Task: estimate the HSE06 result for a vacancy of N in wurtzite AlN (P63mc) (charge 0, spin 1/2, about Cs symmetry, nucleus: Al with 3 N at 1.88 to 1.90 Å, with the most spin) (remark: the isotropic part lacks core polarization).
Answer: a_iso(²⁷Al) 195 MHz and ²⁷Al anisotropic hyperfine constant b (A∥ = a + 2b) 15.2 MHz

Task: estimate the r²SCAN on HSE06 geometries result for the complex formed by an Al-site vacancy and a Ge-for-Al substitution in alpha-Al2O3 (R-3c) (charge +1, spin 3/2, about C3 symmetry, nucleus: Al with 6 O at 1.85 to 1.97 Å, 4.0 Å from the atom with the most spin, mean of 3 alike) (remark: a state with opposed spins is lower; the ground state is unsure; the isotropic part lacks core polarization).
Answer: a_iso(²⁷Al) 1.37 MHz and ²⁷Al anisotropic hyperfine constant b (A∥ = a + 2b) 0.69 MHz